Computed values

Calculations on the copper tin telluride Cu2SnTe2 (C2/c, monoclinic) with r2SCAN+rVV10 yield an electron mass within layers of 0.16 m_e, an electron density of states mass of 0.51 m_e, an effective density of conduction states at 300 K of 9.2e+18 per cm³, a distance to the next conduction band of 0.18 eV, a hole mass of 0.12 m_e and a hole mass within layers of 0.084 m_e. Calculations on SrSbO2Br (Cmcm, orthorhombic) with DFT (r2SCAN) yield an electron effective mass of 0.70 m_e. Calculations on MgGa8Al2 intermetallic (P-1, triclinic) with hybrid DFT (HSE06) yield a calculated band gap of 0.00 eV. With r2SCAN+rVV10, we obtain for C10H10Br6CuN2 (P-1) an electron density of states mass of 8.9 m_e, an effective density of conduction states at 300 K of 6.7e+20 per cm³, a distance to the next conduction band of its spin of 0.00 eV, a distance to the conduction bottom of the other spin of 1.42 eV, a hole mass of 11 m_e and a hole density of states mass of 4.5 m_e. Calculations on half-Heusler VRuSb (F-43m) with DFT (r2SCAN) yield a shear modulus of 54.0 GPa, a Young's modulus of 147 GPa, a Poisson ratio of 0.36, a density of 8.39 g/cm³, a hydrostatic bulk modulus of 176 GPa and a universal anisotropy index of 0.04. With DFT (r2SCAN), we obtain for the potassium yttrium scandium oxide K3Y2ScO6 (C2/m, monoclinic) a nearest neighbours (Sc–O) of 2.18 Å, a nearest neighbours (Y–O) of 2.29 Å and a nearest neighbours (K–O) of 2.72 Å. With DFT (r2SCAN), we obtain for Sr3Zn2 intermetallic (P4/mbm, tetragonal) an interband ε2 (0.5 eV) of 62, an interband ε2 (0.75 eV) of 48, an interband ε2 (1 eV) of 36, an interband ε2 (1.25 eV) of 28, an interband ε2 (1.5 eV) of 15 and an interband ε2 (2 eV) of 7.2. Calculations on ordered Hf0.5Ti1.5Zn (P4mm, tetragonal) with DFT (r2SCAN) yield a states at the Fermi level per eV per atom of its element (Hf 5d) of 0.70, a states at the Fermi level per eV per atom of its element (Ti 3d) of 1.13 and a states at the Fermi level per eV per atom of its element (Zn 3d) of 0.019.